Simulation summary

Within rigid-ion Morse (force field), tetragonal Ba2ZrTiO6 [#123] (under biaxial strain of -1.5% in the (110) plane) is found to have a strain energy Es of 6.097 meV atom⁻¹ and an avg. in-plane stress (+ = tension) of -4.888 GPa. monoclinic Ge2CO6 [#5] (under biaxial strain of +1.6% in the (001) plane) was studied in DFT-PBEsol, where its strain energy Es equals 1.847 meV atom⁻¹ and its avg. in-plane stress (+ = tension) equals 1.807 GPa. A two-dimensional (2D) nanosheet of WMoTe4 (in-plane εxx = εyy = +2%) was studied in PET-OMat-S (machine-learned potential), where its strain energy Es equals 8.495 meV atom⁻¹ and its avg. in-plane σ2D (tension > 0) equals 1.750 N/m. hexagonal Cs2Cd2Cl3Br3 [#187] (+3% (10-10) biaxial strain, out-of-plane dimension fixed) was studied in PET-OMAD-S (machine-learned potential), where its strain energy Es equals 5.645 meV atom⁻¹ and its avg. in-plane stress (+ = tension) equals 0.864 GPa. monoclinic AlNbO4 (+1% [100] uniaxial strain, lateral dimensions fixed) was studied in PET-OMat-S+D3(BJ) (machine-learned potential), where its strain energy Es equals 1.065 meV atom⁻¹ and its uniaxial stress (tension positive) equals 2.803 GPa. cubic K2SnBr6 [#225] (under biaxial strain of +1.6% in the (001) plane) was studied in DFT (r2SCAN), where its strain energy Es equals 0.833 meV atom⁻¹ and its avg. in-plane stress (+ = tension) equals 0.266 GPa. Al3GaP4 [Cm] (+3.6% uniaxial strain along [010], other dimensions held) was studied in GFN1-xTB (tight binding), where its strain energy Es equals 9.903 meV atom⁻¹ and its uniaxial stress (tension positive) equals 3.936 GPa. tetragonal KInClBr [#99] (under biaxial strain of -1% in the (100) plane) was studied in DFT-PBEsol, where its strain energy Es equals 1.225 meV atom⁻¹ and its avg. in-plane stress (+ = tension) equals -0.515 GPa.